First-principles data

Formula, System, Functional, Remark, Result
substitutional fluorine impurity (F_O) in an amorphous oxide of In and Ga in the atomic ratio 1:5, "site: O, original bonds: O–Ga 1.87 Å, O–Ga 1.94 Å, O–In 2.16 Å", HISS, a learned potential made the glass; not checked against measurements; one site in one model, "reaction energy of filling the O vacancy (negative if favourable) (from ½F2, charge 0 when empty and +1 when filled, Fermi level at the conduction band minimum) -3.98 eV; reaction energy of filling the O vacancy (negative if favourable) (from ½F2, charge +2 when empty and +1 when filled, Fermi level at the conduction band minimum) -5.63 eV"
"fluorine incorporated in place of oxygen in an amorphous oxide of In, Ga and Zn in the atomic ratio 3:1:1", "fourfold-coordinated O site, originally 1.86 Å from Ga, 2.06 Å from Zn, 2.34 and 2.48 Å from two In", DD-PBE0, a learned potential made the glass; not checked against measurements; one site in one model, "reaction energy of filling the O vacancy (negative if favourable) (from ½F2, charge 0 when empty and +1 when filled, Fermi level at the conduction band minimum) -4.89 eV; reaction energy of filling the O vacancy (negative if favourable) (from ½F2, charge +2 when empty and +1 when filled, Fermi level at the conduction band minimum) -3.69 eV"
F on O's site in amorphous InGaZnO4, "at an O site originally bonded to Ga at 1.82 Å, In at 2.10 Å, In at 2.11 Å", r²SCAN, a learned potential made the glass; not checked against measurements; one site in one model, "reaction energy of filling the O vacancy (negative if favourable) (from ½F2, charge 0 when empty and +1 when filled, Fermi level at the conduction band minimum) -5.09 eV; reaction energy of filling the O vacancy (negative if favourable) (from ½F2, charge +2 when empty and +1 when filled, Fermi level at the conduction band minimum) -4.84 eV"
"nitrogen incorporated in place of oxygen in an amorphous oxide of In, Ga and Zn in the atomic ratio 3:2:1", averaged across sites, HSE06, "a learned potential made the glass; not checked against measurements, and a related check on crystals missed", "reaction energy of filling the O vacancy (negative if favourable) (from ½N2, charge 0 when empty and -1 when filled, Fermi level at the conduction band minimum) 0.21 eV; reaction energy of filling the O vacancy (negative if favourable) (from ½N2, charge +2 when empty and -1 when filled, Fermi level at the conduction band minimum) 0.34 eV"
"nitrogen incorporated in place of oxygen in an amorphous oxide of In, Ga and Zn in the atomic ratio 4:1:1", "fourfold-coordinated O site, originally 2.00 Å from Ga, 2.07 Å from Zn, 2.27 and 2.30 Å from two In", HISS, "a learned potential made the glass; not checked against measurements, and a related check on crystals missed; one site in one model", "reaction energy of filling the O vacancy (negative if favourable) (from ½N2, charge +2 when empty and -1 when filled, Fermi level at the conduction band minimum) 1.10 eV"
substitutional fluorine impurity (F_O) in an amorphous oxide of In and Ga in the atomic ratio 3:1, "site: O, original bond lengths: O–Ga 1.89 and 1.98 Å, O–In 2.15 and 2.45 Å", DD-PBE0, a learned potential made the glass; not checked against measurements; one site in one model, "reaction energy of filling the O vacancy (negative if favourable) (from ½F2, charge 0 when empty and +1 when filled, Fermi level at the conduction band minimum) -4.71 eV; reaction energy of filling the O vacancy (negative if favourable) (from ½F2, charge +2 when empty and +1 when filled, Fermi level at the conduction band minimum) -3.71 eV"
substitutional fluorine impurity (F_O) in an amorphous oxide of In and Ga in the atomic ratio 1:1, "at an O site originally bonded to Ga at 1.82 Å, In at 2.03 Å, Ga at 2.11 Å", r²SCAN, a learned potential made the glass; not checked against measurements; one site in one model, "reaction energy of filling the O vacancy (negative if favourable) (from ½F2, charge 0 when empty and +1 when filled, Fermi level at the conduction band minimum) -4.04 eV; reaction energy of filling the O vacancy (negative if favourable) (from ½F2, charge +2 when empty and +1 when filled, Fermi level at the conduction band minimum) -5.26 eV"
"fluorine incorporated in place of oxygen in an amorphous oxide of In, Ga and Zn in the atomic ratio 1:1:4", "site: O, original bonds: O–Ga 1.85 Å, O–Ga 1.85 Å, O–Zn 1.92 Å", HISS, a learned potential made the glass; not checked against measurements; one site in one model, "reaction energy of filling the O vacancy (negative if favourable) (from ½F2, charge 0 when empty and +1 when filled, Fermi level at the conduction band minimum) -4.68 eV; reaction energy of filling the O vacancy (negative if favourable) (from ½F2, charge +2 when empty and +1 when filled, Fermi level at the conduction band minimum) -5.55 eV"
"nitrogen incorporated in place of oxygen in an amorphous oxide of In, Ga and Zn in the atomic ratio 2:1:1", "where the host O had one 1.94 Å bond to Zn and three bonds to In of 2.12, 2.14 and 2.19 Å", HISS, "a learned potential made the glass; not checked against measurements, and a related check on crystals missed; one site in one model", "reaction energy of filling the O vacancy (negative if favourable) (from ½N2, charge 0 when empty and -1 when filled, Fermi level at the conduction band minimum) -0.43 eV; reaction energy of filling the O vacancy (negative if favourable) (from ½N2, charge +2 when empty and -1 when filled, Fermi level at the conduction band minimum) -1.38 eV"
"nitrogen incorporated in place of oxygen in an amorphous oxide of In, Ga and Zn in the atomic ratio 2:1:3", "site: O, original bond lengths: O–Zn 1.98 and 2.02 Å, O–In 2.07 and 2.23 Å", HSE06 (relaxed in HSE06), "a learned potential made the glass; not checked against measurements, and a related check on crystals missed; one site in one model", "reaction energy of filling the O vacancy (negative if favourable) (from ½N2, charge 0 when empty and -1 when filled, Fermi level at the conduction band minimum) 0.68 eV; reaction energy of filling the O vacancy (negative if favourable) (from ½N2, charge +2 when empty and -1 when filled, Fermi level at the conduction band minimum) -0.57 eV"
"nitrogen incorporated in place of oxygen in an amorphous oxide of In, Ga and Zn in the atomic ratio 3:1:2", "site: O, original bonds: O–Zn 1.93 Å, O–Zn 1.94 Å, O–In 2.05 Å", HISS, "a learned potential made the glass; not checked against measurements, and a related check on crystals missed; one site in one model", "reaction energy of filling the O vacancy (negative if favourable) (from ½N2, charge 0 when empty and -1 when filled, Fermi level at the conduction band minimum) 0.52 eV; reaction energy of filling the O vacancy (negative if favourable) (from ½N2, charge +2 when empty and -1 when filled, Fermi level at the conduction band minimum) -0.32 eV"
N on O's site in amorphous In-Zn oxide (In:Zn = 2:1), "at an O site originally bonded to In at 2.07 Å, In at 2.15 Å, In at 2.23 Å, In at 2.52 Å", r²SCAN, "a learned potential made the glass; not checked against measurements, and a related check on crystals missed; one site in one model", "reaction energy of filling the O vacancy (negative if favourable) (from ½N2, charge 0 when empty and -1 when filled, Fermi level at the conduction band minimum) 1.45 eV; reaction energy of filling the O vacancy (negative if favourable) (from ½N2, charge +2 when empty and -1 when filled, Fermi level at the conduction band minimum) 1.55 eV"
N on O's site in amorphous In-Ga-Zn oxide (In:Ga:Zn = 1:1:2), "at an O site originally bonded to Ga at 1.80 Å, Ga at 1.88 Å, Zn at 1.96 Å", HISS, "a learned potential made the glass; not checked against measurements, and a related check on crystals missed; one site in one model", "reaction energy of filling the O vacancy (negative if favourable) (from ½N2, charge 0 when empty and -1 when filled, Fermi level at the conduction band minimum) -1.07 eV; reaction energy of filling the O vacancy (negative if favourable) (from ½N2, charge +2 when empty and -1 when filled, Fermi level at the conduction band minimum) -1.66 eV"
"fluorine incorporated in place of oxygen in an amorphous oxide of In, Ga and Zn in the atomic ratio 5:1:3", "site: O, original bond lengths: O–Zn 1.90 and 2.10 Å, O–In 2.11 and 2.15 Å", HSE06 (relaxed in HSE06), a learned potential made the glass; not checked against measurements; one site in one model, "reaction energy of filling the O vacancy (negative if favourable) (from ½F2, charge +2 when empty and +1 when filled, Fermi level at the conduction band minimum) -4.48 eV"
substitutional fluorine impurity (F_O) in an amorphous oxide of Ga and Zn in the atomic ratio 1:2, "where the host O had one 1.89 Å bond to Ga and three bonds to Zn of 1.96, 2.01 and 2.02 Å", r²SCAN, a learned potential made the glass; not checked against measurements; one site in one model, "reaction energy of filling the O vacancy (negative if favourable) (from ½F2, charge 0 when empty and +1 when filled, Fermi level at the conduction band minimum) -4.75 eV; reaction energy of filling the O vacancy (negative if favourable) (from ½F2, charge +2 when empty and +1 when filled, Fermi level at the conduction band minimum) -4.70 eV"
one N atom replacing one O atom in a-Ga₂O₃, "at an O site with original Ga–O bond lengths of 1.81, 1.87 and 1.92 Å", r²SCAN, "a learned potential made the glass; not checked against measurements, and a related check on crystals missed; one site in one model", "reaction energy of filling the O vacancy (negative if favourable) (from ½N2, charge 0 when empty and -1 when filled, Fermi level at the conduction band minimum) -0.81 eV; reaction energy of filling the O vacancy (negative if favourable) (from ½N2, charge +2 when empty and -1 when filled, Fermi level at the conduction band minimum) -1.53 eV"
N on O's site in amorphous In-Ga-Zn oxide (In:Ga:Zn = 4:2:3), "at an O site originally bonded to Ga at 1.89 Å, Ga at 1.92 Å, In at 2.29 Å, In at 2.30 Å", HSE06 (relaxed in HSE06), "a learned potential made the glass; not checked against measurements, and a related check on crystals missed; one site in one model", "reaction energy of filling the O vacancy (negative if favourable) (from ½N2, charge 0 when empty and -1 when filled, Fermi level at the conduction band minimum) -0.45 eV; reaction energy of filling the O vacancy (negative if favourable) (from ½N2, charge +2 when empty and -1 when filled, Fermi level at the conduction band minimum) 0.41 eV"
one F atom replacing one O atom in a-In₂O₃, "at an O site with original In–O bond lengths of 2.07, 2.08 and 2.14 Å", HSE06 (relaxed in HSE06), a learned potential made the glass; not checked against measurements; one site in one model, "reaction energy of filling the O vacancy (negative if favourable) (from ½F2, charge 0 when empty and +1 when filled, Fermi level at the conduction band minimum) -5.04 eV; reaction energy of filling the O vacancy (negative if favourable) (from ½F2, charge +2 when empty and +1 when filled, Fermi level at the conduction band minimum) -4.02 eV"
Cl on O's site in amorphous In-Ga-Zn oxide (In:Ga:Zn = 10:1:1), "at an O site originally bonded to In at 2.01 Å, In at 2.12 Å, In at 2.14 Å", HSE06 (relaxed in HSE06), a learned potential made the glass; not checked against measurements; one site in one model, "reaction energy of filling the O vacancy (negative if favourable) (from ½Cl2, charge 0 when empty and +1 when filled, Fermi level at the conduction band minimum) -1.36 eV; reaction energy of filling the O vacancy (negative if favourable) (from ½Cl2, charge +2 when empty and +1 when filled, Fermi level at the conduction band minimum) -1.71 eV"
substitutional nitrogen impurity (N_O) in an amorphous oxide of Ga and Zn in the atomic ratio 2:1, "at an O site with original Ga–O bond lengths of 1.87, 1.90 and 1.94 Å", HISS, "a learned potential made the glass; not checked against measurements, and a related check on crystals missed; one site in one model", "reaction energy of filling the O vacancy (negative if favourable) (from ½N2, charge 0 when empty and -1 when filled, Fermi level at the conduction band minimum) -2.21 eV; reaction energy of filling the O vacancy (negative if favourable) (from ½N2, charge +2 when empty and -1 when filled, Fermi level at the conduction band minimum) -4.25 eV"
"chlorine incorporated in place of oxygen in an amorphous oxide of In, Ga and Zn in the atomic ratio 2:1:2", "where the host O had one 2.01 Å bond to Zn and three bonds to In of 2.08, 2.19 and 2.24 Å", HSE06, a learned potential made the glass; not checked against measurements; one site in one model, "reaction energy of filling the O vacancy (negative if favourable) (from ½Cl2, charge 0 when empty and +1 when filled, Fermi level at the conduction band minimum) -1.31 eV; reaction energy of filling the O vacancy (negative if favourable) (from ½Cl2, charge +2 when empty and +1 when filled, Fermi level at the conduction band minimum) -2.62 eV"
substitutional fluorine impurity (F_O) in an amorphous oxide of In and Zn in the atomic ratio 5:1, "at an O site with original In–O bond lengths of 2.04, 2.11 and 2.15 Å", r²SCAN, a learned potential made the glass; not checked against measurements; one site in one model, "reaction energy of filling the O vacancy (negative if favourable) (from ½F2, charge 0 when empty and +1 when filled, Fermi level at the conduction band minimum) -5.34 eV; reaction energy of filling the O vacancy (negative if favourable) (from ½F2, charge +2 when empty and +1 when filled, Fermi level at the conduction band minimum) -4.30 eV"
substitutional nitrogen impurity (N_O) in an amorphous oxide of In and Ga in the atomic ratio 1:2, averaged across sites, r²SCAN, "a learned potential made the glass; not checked against measurements, and a related check on crystals missed", "reaction energy of filling the O vacancy (negative if favourable) (from ½N2, charge 0 when empty and -1 when filled, Fermi level at the conduction band minimum) -0.10 eV; reaction energy of filling the O vacancy (negative if favourable) (from ½N2, charge +2 when empty and -1 when filled, Fermi level at the conduction band minimum) -0.08 eV"
substitutional nitrogen impurity (N_O) in an amorphous oxide of In and Zn in the atomic ratio 1:3, "on a fourfold-coordinated O site with Zn (1.93, 2.02, 2.03 Å) and In (2.11 Å) neighbors in the pristine host", HSE06 (relaxed in HSE06), "a learned potential made the glass; not checked against measurements, and a related check on crystals missed; one site in one model", "reaction energy of filling the O vacancy (negative if favourable) (from ½N2, charge +2 when empty and -1 when filled, Fermi level at the conduction band minimum) -0.01 eV"
"fluorine incorporated in place of oxygen in an amorphous oxide of In, Ga and Zn in the atomic ratio 5:1:6", "O site originally coordinated by four In atoms at 1.99, 2.19, 2.20 and 2.24 Å", HISS, a learned potential made the glass; not checked against measurements; one site in one model, "reaction energy of filling the O vacancy (negative if favourable) (from ½F2, charge 0 when empty and +1 when filled, Fermi level at the conduction band minimum) -3.37 eV; reaction energy of filling the O vacancy (negative if favourable) (from ½F2, charge +2 when empty and +1 when filled, Fermi level at the conduction band minimum) -3.97 eV"
substitutional fluorine impurity (F_O) in an amorphous oxide of In and Zn in the atomic ratio 1:5, "O site originally coordinated by four Zn atoms at 1.94, 1.94, 2.03 and 2.14 Å", HSE06, a learned potential made the glass; not checked against measurements; one site in one model, "reaction energy of filling the O vacancy (negative if favourable) (from ½F2, charge 0 when empty and +1 when filled, Fermi level at the conduction band minimum) -4.78 eV; reaction energy of filling the O vacancy (negative if favourable) (from ½F2, charge +2 when empty and +1 when filled, Fermi level at the conduction band minimum) -4.02 eV"
substitutional nitrogen impurity (N_O) in an amorphous oxide of Ga and Zn in the atomic ratio 1:1, "site: O, original bonds: O–Ga 1.80 Å, O–Ga 1.83 Å, O–Zn 1.95 Å", DD-PBE0, "a learned potential made the glass; not checked against measurements, and a related check on crystals missed; one site in one model", "reaction energy of filling the O vacancy (negative if favourable) (from ½N2, charge 0 when empty and -1 when filled, Fermi level at the conduction band minimum) -0.28 eV; reaction energy of filling the O vacancy (negative if favourable) (from ½N2, charge +2 when empty and -1 when filled, Fermi level at the conduction band minimum) -2.69 eV"
"chlorine incorporated in place of oxygen in an amorphous oxide of In, Ga and Zn in the atomic ratio 1:3:6", "nearest neighbors of the original O atom: Ga (1.85 Å), Zn (1.96 Å), Zn (2.05 Å), In (2.63 Å)", HISS, a learned potential made the glass; not checked against measurements; one site in one model, "reaction energy of filling the O vacancy (negative if favourable) (from ½Cl2, charge 0 when empty and +1 when filled, Fermi level at the conduction band minimum) -1.84 eV; reaction energy of filling the O vacancy (negative if favourable) (from ½Cl2, charge +2 when empty and +1 when filled, Fermi level at the conduction band minimum) -2.36 eV"
substitutional fluorine impurity (F_O) in an amorphous oxide of In and Zn in the atomic ratio 1:1, "O site originally coordinated by four In atoms at 2.10, 2.14, 2.17 and 2.18 Å", HISS, a learned potential made the glass; not checked against measurements; one site in one model, "reaction energy of filling the O vacancy (negative if favourable) (from ½F2, charge 0 when empty and +1 when filled, Fermi level at the conduction band minimum) -4.68 eV; reaction energy of filling the O vacancy (negative if favourable) (from ½F2, charge +2 when empty and +1 when filled, Fermi level at the conduction band minimum) -4.40 eV"
N on O's site in amorphous In-Ga oxide (In:Ga = 2:1), "at an O site originally bonded to Ga at 1.92 Å, Ga at 1.94 Å, In at 2.06 Å", r²SCAN, "a learned potential made the glass; not checked against measurements, and a related check on crystals missed; one site in one model; in a larger cell the conduction band may take its electrons", "reaction energy of filling the O vacancy (negative if favourable) (from ½N2, charge 0 when empty and -1 when filled, Fermi level at the conduction band minimum) 1.23 eV; reaction energy of filling the O vacancy (negative if favourable) (from ½N2, charge +2 when empty and -1 when filled, Fermi level at the conduction band minimum) 2.69 eV"